Simulation summary

[MS0] Ti6PtAu [Pm-3], neutral Ti-on-Au antisite, 32-atom cell, from the pure elements (remark: doubtful: it includes the strain energy of another functional's geometry): formation energy E_f = 2.82 eV
[PET-MAD-S 1.6 (machine-learned potential)] cubic AuLaSrGe [F4̄3m], neutral nitrogen interstitial, 32-atom cell, chemical potentials of the pure elements: formation energy E_f = -0.67 eV
[HSE06] Zr3Rh2AuAl3 [P-62m], neutral Au-on-Zr antisite, 27-atom cell, from the pure elements (remark: doubtful: it includes the strain energy of another functional's geometry): formation energy E_f = 2.00 eV
[LDA] orthorhombic WTaSi [Pnma], neutral tungsten vacancy, 24-atom cell, chemical potentials of the pure elements (remark: doubtful: it includes the strain energy of another functional's geometry): formation energy E_f = 1.35 eV
[r2SCAN] tetragonal Na₆S₂O₉ [I4/mmm], neutral sulfur vacancy, 34-atom cell, chemical potentials of the pure elements: formation energy E_f = 13.93 eV
[r2SCAN] tetragonal ZrHf₄N₄ [I4/m], neutral nitrogen vacancy, 36-atom cell, chemical potentials of the pure elements (remark: doubtful): formation energy E_f = 3.72 eV
[r2SCAN] rhombohedral MoSiC₂ [R3m], neutral molybdenum vacancy (site 1 of 2), 32-atom cell, chemical potentials of the pure elements: formation energy E_f = 2.87 eV
[MACE-MPA-0 (machine-learned potential)] Ca2BiSbO6 [R3], neutral Ca-on-Sb antisite, 40-atom cell, from the pure elements: formation energy E_f = 0.07 eV
[r2SCAN] tetragonal ZnCu₄Ca₂Si₃ [P4̄m2], neutral copper antisite on the silicon site (4-fold site), 30-atom cell, chemical potentials of the pure elements: formation energy E_f = 0.95 eV
[MS0] hexagonal Bi₂SrO₆ [P6₃/mcm], neutral lithium interstitial, 36-atom cell, chemical potentials of the pure elements (remark: doubtful: it includes the strain energy of another functional's geometry): formation energy E_f = -2.57 eV
[PET-OMat-S (machine-learned potential)] TiTaNb2Co12 [R3m], neutral Ti-on-Co antisite (next to 8 Co, 3 Nb and 1 Ti), 48-atom cell, from the pure elements (remark: doubtful: the cells may differ in a second way, such as a distortion that only some of them made, so their differences needn't come from the stated change): formation energy E_f = 0.34 eV
[PBEsol+SOC] cubic AlPt₇ [Fm3̄m], neutral aluminum vacancy, supercell of 32 atoms, under aluminum-rich conditions (remark: doubtful): formation energy E_f = 3.09 eV